Simulation summary

| Compound | Symmetry | System | Functional | Remark | net magnetic moment μ [μ_B/atom] |
|---|---|---|---|---|---|
| B2 MnPd | Pm-3m | (110) in-plane biaxial strain of -2% | mBEEF | not the ground state | 2.31 |